Computed values

Calculations on the (Li_{Ga} + Fe_{Ga}) complex in hexagonal GaN (charge -1, spin 3, about Cs symmetry, nucleus: Ga with 4 N at 1.90 to 1.98 Å, 3.15 Å from the atom with the most spin, mean of 2 alike) with PBEsol on HSE06 geometries (remark: a state with opposed spins is lower; not HSE06's ground state; not a gapped ground state in this method; the isotropic part lacks core polarization) yield an isotropic hf interaction constant a of ⁶⁹Ga of 17.4 MHz and a b(⁶⁹Ga) (axial hf term, A∥ = a + 2b) of 1.52 MHz.